Within r2SCAN, ZrRh in Pm-3m is found to have a near-Fermi-level density of states (DOS, window half-width ≈ 0.2 eV) of 0.897 states/eV per atom and a mean magnitude of the group velocity on the Fermi surface of 5.797 10⁵ m/s. Within PBEsol, rhombohedral MgLa2CoO6 in R-3, rhombohedral (+1.6% strain applied along the [0001] axis) is found to have a near-Fermi-level density of states (DOS, window half-width ≈ 0.2 eV) of 0.555 states/eV per atom, a spin polarisation of the electronic states near the Fermi level of -99.93 %, a largest local magnetic moment (spin contribution) of 0.734 Bohr magnetons, an E_strained − E_unstrained of 1.981 meV/atom and a uniaxial stress σ (positive in tension) of 3.526 GPa. Within r2SCAN, triclinic Cr4Al11 in P-1, triclinic (4 GPa) (remark: doubtful: the cells may differ in a second way, such as a distortion that only some of them made, so their differences needn't come from the stated change) is found to have a total magnetic moment per atom of 0.07 μB per atom. Measurements on CuCr2Se4 (Fd-3m) find an ordered moment of 2.8079 μB (spinel, for Cr, 4.2 K, B site). CuCr2Se4 in Fd-3m was studied in PBEsol, where its near-Fermi-level density of states (DOS, window half-width ≈ 0.4 eV) equals 0.347 states/eV per atom, its spin polarisation of the electronic states near the Fermi level equals 66.92 % and its largest local magnetic moment (spin contribution) equals 2.758 Bohr magnetons. cubic InSn2TaO6 in Fm-3m, cubic was studied in PBEsol, where its softest optical mode frequency at q = 0 (negative if unstable) equals -200.8 cm^-1, its photon energy at which the absorption coefficient reaches 10 μm⁻¹ equals 2.971 eV, its spectral reflectance at 589 nm equals 27.47 %, its index of refraction at 589 nm equals 3.188, its index of refraction at 193 nm equals 1.450 and its absorption index k at 193 nm equals 1.821. Within PBEsol, monoclinic AgP3O8 in C2/m, monoclinic (remark: doubtful) is found to have a harmonic mean of the directional hole effective masses of 5.154 m_e. Within PBEsol, tetragonal Mn3Al4 in I4/mmm, tetragonal is found to have a V/N of 12.4 Å3/atom. Within r2SCAN, orthorhombic PuAl2 in Cmmm, orthorhombic is found to have a V/N of 19.3 Å3/atom. orthorhombic Ga4AlSb2As3 in Imm2, orthorhombic was studied in HSE06, where its calculated E_gap equals 1.03 eV. monoclinic VNi2Si in P21/m, monoclinic was studied in r2SCAN, where its ΔEf equals -0.40 eV per atom. Within HSE12, rhombohedral AlB3As4 in R3m, rhombohedral (+3% axial strain along [1-100] at fixed cross-section) is found to have a calculated E_gap of 0.95 eV. trigonal In5GaP3Sb3 in P3m1, trigonal (-1.2% strain applied along the [0001] axis) was studied in r2SCAN, where its lattice parameter a equals 4.364 Å, its unit-cell edge length c equals 21.16 Å, its ρ_calc equals 5.242 g/cm^3, its average nearest-neighbor distance equals 2.575 Å, its smallest first-neighbour distance of gallium equals 2.356 Å and its d_max from Ga to its first coordination shell equals 2.663 Å.